DFT results

Cu7Si (#225) (under uniaxial strain of -1% in the [110] direction) was studied in PBEsol+D3(BJ), where its density of states within about 0.2 eV of the Fermi level equals 0.272 states/eV per atom.

Within r2SCAN, Hf2Pb2CGe3 (Pmm2) is found to have a density of states within about 0.2 eV of the Fermi level of 0.537 states/eV per atom.

InSe (F-43m) was studied in HSE06+D3(BJ), where its density of states within about 0.2 eV of the Fermi level equals 0.468 states/eV per atom and its mean Fermi velocity equals 6.226 10⁵ m/s.

Within rVV10, HfSnSe2Te2 (#164) (under uniaxial strain of -2.4% in the [0001] direction) is found to have a density of states within about 0.2 eV of the Fermi level of 0.200 states/eV per atom, an energy relative to the unstrained cell of 1.987 meV/atom and a uniaxial stress, positive in tension of -0.817 GPa.

Ta5Pt (#65) was studied in r2SCAN, where its density of states within about 0.2 eV of the Fermi level equals 0.735 states/eV per atom, its shear modulus (Hill average) equals 73.29 GPa, its Young's modulus (Hill average) equals 198.2 GPa, its Poisson's ratio (Hill average) equals 0.352, its longitudinal speed of sound in a polycrystal equals 4.283 km/s and its transverse speed of sound in a polycrystal equals 2.046 km/s.

Within PBEsol, ScPdSi (#194) (remark: doubtful) is found to have a density of states within about 0.2 eV of the Fermi level of 0.534 states/eV per atom.

CuSn2 (#58) was studied in r2SCAN, where its density of states within about 0.2 eV of the Fermi level equals 0.357 states/eV per atom.

Within HISS, Ti6Cd2Cu (#69) is found to have a density of states within about 0.2 eV of the Fermi level of 0.300 states/eV per atom.

CoNi3Cu2Sn2 (#69) (under 3 GPa pressure) was studied in WC, where its density of states within about 0.2 eV of the Fermi level equals 0.446 states/eV per atom.

B19 TiPd (Pmma) was studied in PBEsol, where its density of states within about 0.2 eV of the Fermi level equals 1.165 states/eV per atom and its mean Fermi velocity equals 2.917 10⁵ m/s.

Within HSE06, Li2BaMg2Ga2 (#166) is found to have a density of states within about 0.2 eV of the Fermi level of 0.480 states/eV per atom, a shear modulus (Hill average) of 18.99 GPa, a Young's modulus (Hill average) of 47.13 GPa, an elastic constant C11 of 59.37 GPa, an elastic constant C12 of 16.89 GPa and an elastic constant C13 of 13.86 GPa.

Within BLYP, InNiSn (#216) is found to have a density of states within about 0.2 eV of the Fermi level of 0.453 states/eV per atom and a mean Fermi velocity of 8.229 10⁵ m/s.

VHfS4 (#187) (with the lattice vectors of WHfS4) was studied in MS-B86bl, where its density of states within about 0.2 eV of the Fermi level equals 0.096 states/eV per atom, its spin polarisation near the Fermi level equals 49.30 % and its largest spin moment on one atom equals 1.092 μB.

CaY3 (#187) was studied in r2SCAN-L, where its density of states within about 0.2 eV of the Fermi level equals 1.859 states/eV per atom and its mean Fermi velocity equals 1.341 10⁵ m/s.

Within HSE03+SOC, VB3 (#12) is found to have a density of states within about 0.2 eV of the Fermi level of 0.149 states/eV per atom.

MnPt3 (#221) (with the lattice vectors of MnFe3) was studied in LDA, where its density of states within about 0.2 eV of the Fermi level equals 1.027 states/eV per atom, its mean Fermi velocity equals 4.382 10⁵ m/s and its largest spin moment on one atom equals 0.000 μB. As measured, unstrained MnPt3 (Cu3Au type, Pm-3m) has an ordered moment of 3.64 μB (for Mn, ordered state).

Within PBEsol, BaCaPd (#11) is found to have a density of states within about 0.2 eV of the Fermi level of 0.503 states/eV per atom, a shear modulus (Hill average) of 9.68 GPa, a Young's modulus (Hill average) of 25.02 GPa, a Poisson's ratio (Hill average) of 0.292, a longitudinal speed of sound in a polycrystal of 2.727 km/s and a transverse speed of sound in a polycrystal of 1.479 km/s.

LaIrGaN (P4/nmm) was studied in r2SCAN, where its density of states within about 0.2 eV of the Fermi level equals 0.335 states/eV per atom.

In2Al3N3P2 (R3m) was studied in HSE06, where its density of states within about 0.2 eV of the Fermi level equals 0.054 states/eV per atom.

Zr2N (R-3m) was studied in WC, where its density of states within about 0.2 eV of the Fermi level equals 0.713 states/eV per atom and its mean Fermi velocity equals 3.854 10⁵ m/s.

Within PBEsol+SOC, Zr2Co2FeNi (#12) is found to have a density of states within about 0.2 eV of the Fermi level of 0.972 states/eV per atom, a largest spin moment on one atom of 1.850 μB and a largest orbital moment on one atom, in size of 0.058 μB.

Zr2Ga (#139) was studied in optB86b-vdW, where its density of states within about 0.2 eV of the Fermi level equals 0.926 states/eV per atom and its mean Fermi velocity equals 3.545 10⁵ m/s.

Within SG4, WSiC2 (#31) is found to have a density of states within about 0.2 eV of the Fermi level of 0.463 states/eV per atom.

Within r2SCAN, In5PSb4 (#160) is found to have a density of states within about 0.2 eV of the Fermi level of 0.038 states/eV per atom.

Within SCAN, CaZnGeH (P4/nmm) is found to have a density of states within about 0.2 eV of the Fermi level of 0.265 states/eV per atom.

Within MS0, Pt2Al (#139) is found to have a density of states within about 0.2 eV of the Fermi level of 0.339 states/eV per atom, a mean Fermi velocity of 9.061 10⁵ m/s, a Drude plasma energy (mean over directions) of 7.610 eV, a Drude plasma energy (in the basal plane) of 7.816 eV, a Drude plasma energy (along c) of 7.182 eV and a resistivity times mean free path, ρλ (mean over directions) of 8.413 10⁻¹⁶ Ω m².

Within HISS, BaZnSi (#194) is found to have a density of states within about 0.2 eV of the Fermi level of 0.107 states/eV per atom.

Within r2SCAN, rutile TaO2 (#136) is found to have a density of states within about 0.2 eV of the Fermi level of 0.375 states/eV per atom.

LiIrBi2O6 (#146) ((11-20) in-plane biaxial strain of -1.2%) was studied in LAK, where its density of states within about 0.2 eV of the Fermi level equals 0.425 states/eV per atom.

K (#229) ((001) in-plane biaxial strain of -1%) was studied in LDA, where its density of states within about 0.2 eV of the Fermi level equals 0.664 states/eV per atom, its mean Fermi velocity equals 8.612 10⁵ m/s, its Drude plasma energy (mean over directions) equals 4.703 eV, its Drude plasma energy (in the basal plane) equals 4.705 eV, its Drude plasma energy (along c) equals 4.698 eV and its resistivity times mean free path, ρλ (mean over directions) equals 19.06 10⁻¹⁶ Ω m². As measured, unstrained K (Im-3m) has a plasma energy of 3.9 eV and a plasma energy of 3.94 eV (from optical plasma edge, core polarisation neglected). As measured, unstrained K (bcc, Im-3m) has a plasma energy of 3.72 eV (optical).

Zr2IrNi3 (#166) was studied in PBEsol, where its density of states within about 0.2 eV of the Fermi level equals 0.876 states/eV per atom, its shear modulus (Hill average) equals 94.75 GPa, its Young's modulus (Hill average) equals 246.9 GPa, its elastic constant C11 equals 335.2 GPa, its elastic constant C12 equals 149.2 GPa and its elastic constant C13 equals 142.8 GPa.

TiMoCAs (#186) was studied in r2SCAN-L, where its density of states within about 0.2 eV of the Fermi level equals 0.499 states/eV per atom.